DFT results

r²SCAN run on monoclinic PdNi3Ti2HfAs4 (Pm, monoclinic) finished: nearest neighbours (Ni–As) = 2.32 Å, nearest neighbours (Pd–As) = 2.46 Å, nearest neighbours (Ti–As) = 2.49 Å, nearest neighbours (Hf–As) = 2.69 Å
r²SCAN+rVV10 shifted to the HSE06 gap run on orthorhombic InOBr (Pmmn, orthorhombic) finished: onset of direct absorption at 1 per μm = 3.57 eV, computed onset above band gap = 0.25 eV, onset of direct absorption at 10 per μm = 4.53 eV, direct absorption at 589 nm = 0.00 per μm, efficiency of an ideal solar cell 0.5 μm thick by direct absorption = 0.9 %
r²SCAN run on tetragonal NiFe2V (P4/mmm, tetragonal) finished: absorption of a small sphere in water (400 to 700 nm) = 8.8 μm²/μm³, absorption of a small sphere in water (700 to 1350 nm) = 3.2 μm²/μm³
r²SCAN+U run on rhombohedral Fe4CoZnO8 (R3m, rhombohedral) finished: electrons per atom (filled shells, O 2p) = 5.2, band centre from the valence band top (filled shells, O 2p) = -3.83 eV
r²SCAN run on tetragonal NiMgSi (I4/mmm, tetragonal) finished: resistivity times mean free path along worst axis = 28.1 ×10⁻¹⁶ Ω m²
r²SCAN run on orthorhombic TlDy2 (Pmmn, orthorhombic) finished: nearest neighbours (Dy–Tl) = 3.05 Å, nearest neighbours (Dy–Dy) = 3.18 Å
r²SCAN+U run on rhombohedral MnBaF6 (R-3m, rhombohedral) finished: mean Bader basin volume (Ba) = 22.7 Å³, mean Bader basin volume (Mn) = 6.2 Å³, mean Bader basin volume (F) = 13.6 Å³
r²SCAN run on Au6In2Sn (C2/m) finished: states at the Fermi level per eV per atom of its element (Au 5d) = 0.075, states at the Fermi level per eV per atom of its element (In 5s) = 0.11, states at the Fermi level per eV per atom of its element (In 5p) = 0.37, states at the Fermi level per eV per atom of its element (Sn 5s) = 0.11, states at the Fermi level per eV per atom of its element (Sn 5p) = 0.35
r²SCAN run on rhombohedral AlIn4Mg2Sr (R-3m, rhombohedral) finished: reflectance (450 nm) = 76 %, reflectance (550 nm) = 79 %, reflectance (633 nm) = 79 %, reflectance (650 nm) = 78 %
r²SCAN run on tetragonal Zn2PdCo (P4/mmm, tetragonal) finished: electrons per atom (filled shells, Co 3d) = 7.9, band centre from the Fermi level (filled shells, Co 3d) = -2.43 eV, electrons per atom (filled shells, Pd 4d) = 9.5, band centre from the Fermi level (filled shells, Pd 4d) = -3.37 eV, electrons per atom (filled shells, Zn 3d) = 10, band centre from the Fermi level (filled shells, Zn 3d) = -7.53 eV
r²SCAN run on orthorhombic CuScP2 (Fmm2, orthorhombic) finished: reflectance (450 nm) = 50 %, reflectance (550 nm) = 50 %, reflectance (633 nm) = 50 %, reflectance (650 nm) = 50 %
r²SCAN run on TaRh6Pt5 (Cmmm) finished: unscreened plasma energy of free electrons = 5.13 eV, least unscreened plasma energy over polarisations = 4.49 eV, plasmonic quality −ε1/ε2 at 633 nm = 0.62, sunlight absorbed by an opaque piece = 25 %, daylight through a 10 nm film = 14 %, width of hyperbolic range = 0.00 eV
r²SCAN run on monoclinic MnNaO4 (P21/c, monoclinic) finished: bulk modulus = 23 GPa
r²SCAN+rVV10 run on orthorhombic LiH2I (Cmcm, orthorhombic) finished: nearest neighbours (H–H) = 0.75 Å, nearest neighbours (Li–I) = 2.78 Å
r²SCAN run on tetragonal Sn3AlPt4La2 (P-4m2, tetragonal) finished: plasma frequency = 4.17 eV, rms Fermi velocity = 5.21 ×10⁵ m/s, resistivity times mean free path = 15.8 ×10⁻¹⁶ Ω m², lowest plasma frequency = 2.51 eV, highest plasma frequency = 4.78 eV, resistivity times mean free path along best axis = 12.1 ×10⁻¹⁶ Ω m²
HSE run on monoclinic Ce2Tl3NaS6 (C2/m, monoclinic) finished: computed band gap = 1.5 eV
r²SCAN+rVV10 run on antifluorite ReK2Cl6 (Fm-3m, cubic) finished: field gradient Vzz (K) = 0.005 ×10²¹ V/m², field gradient's asymmetry (K) = 0.00, quadrupole coupling size (K) = 0.0076 MHz, highest NQR line (K) = 0.0038 MHz, field gradient Vzz (Re) = 0.00 ×10²¹ V/m², field gradient Vzz (Cl) = 13.7 ×10²¹ V/m²
HSE run on tetragonal AuCuCs2I6 (I4/mmm, tetragonal) finished: computed least direct gap = 1.08 eV, computed band gap with spin-orbit coupling = 1.01 eV, computed least direct gap with spin-orbit coupling = 1.05 eV
r²SCAN+rVV10 run on monoclinic C6H10Cl6N4Sn (P21/c, monoclinic) finished: mean Bader basin volume (Sn) = 12.4 Å³, mean Bader basin volume (C) = 9.8 Å³, mean Bader basin volume (N) = 13.2 Å³, mean Bader basin volume (H) = 4.4 Å³, mean Bader basin volume (Cl) = 31.6 Å³
r²SCAN run on cubic BiZnY4 (F-43m, cubic) finished: states at Fermi level with spin-orbit coupling = 0.48 per eV per atom
r²SCAN+rVV10 run on triclinic C13H17N3O4 (P-1, triclinic) finished: volume = 9 Å³ per atom
r²SCAN + SOC run on Cs3Ge2BO7 (C2/c) finished: valence spin splitting = 0.00 meV, valence spin splitting coefficient α = 0.00 eV Å, conduction spin splitting = 0.00 meV, conduction spin splitting coefficient α = 0.00 eV Å
r²SCAN+rVV10 run on monoclinic Bi2NiSr (C2/m, monoclinic) finished: nearest neighbours (Ni–Bi) = 2.59 Å, nearest neighbours (Bi–Bi) = 3.23 Å, nearest neighbours (Sr–Ni) = 3.23 Å
r²SCAN run on rhombohedral Al3Co14Pr2 (R-3m, rhombohedral) finished: resistivity times mean free path along worst axis = 20.1 ×10⁻¹⁶ Ω m², spin polarisation of current = 69 %